DFT results

Task: estimate the RPBE on r2SCAN geometries result for solute Mo atoms in N1 Ta2 (P-31m) (chemical-potential range limited by precipitation of the pure elements or by vacancies forming spontaneously, without other compounds as competing phases) (remark: the same calculation in r2SCAN missed its lab check).
Answer: equilibrium activation energy of diffusion by Ta vacancies, from its most stable site (Ta-rich) 5.45 eV and equilibrium activation energy of diffusion by Ta vacancies, from its most stable site (N-rich) 4.28 eV

Q: What does optB86b-vdW on r2SCAN geometries give for solute Cu atoms in C1 Ta1 (Fm-3m) (chemical-potential range limited by precipitation of the pure elements or by vacancies forming spontaneously, without other compounds as competing phases) (remark: the same calculation in r2SCAN missed its lab check)?
A: The equilibrium activation energy of diffusion by Ta vacancies, from its most stable site (Ta-rich) is 8.09 eV, the equilibrium activation energy of diffusion by C vacancies, from its most stable site (Ta-rich) is 2.79 eV, the equilibrium activation energy of diffusion by Ta vacancies, from its most stable site (C-rich) is 6.74 eV and the equilibrium activation energy of diffusion by C vacancies, from its most stable site (C-rich) is 3.83 eV.

Q: What does optB86b-vdW on r2SCAN geometries give for solute Si atoms in C1 Ta2 (P-3m1) (chemical-potential range limited by precipitation of the pure elements or by vacancies forming spontaneously, without other compounds as competing phases) (remark: the same calculation in r2SCAN missed its lab check)?
A: The equilibrium activation energy of diffusion by Ta vacancies, from its most stable site (Ta-rich) is 8.83 eV and the equilibrium activation energy of diffusion by Ta vacancies, from its most stable site (C-rich) is 6.99 eV.

Task: estimate the RPBE on r2SCAN geometries result for solute Ni atoms in Si2 Ta1 (P6₂22) (chemical-potential range limited by precipitation of the pure elements or by vacancies forming spontaneously, without other compounds as competing phases) (remark: the same calculation in r2SCAN missed its lab check; this route is in doubt).
Answer: equilibrium activation energy of diffusion by Ta vacancies, from its most stable site (Ta-rich) 10.26 eV and equilibrium activation energy of diffusion by Ta vacancies, from its most stable site (Si-rich) 6.93 eV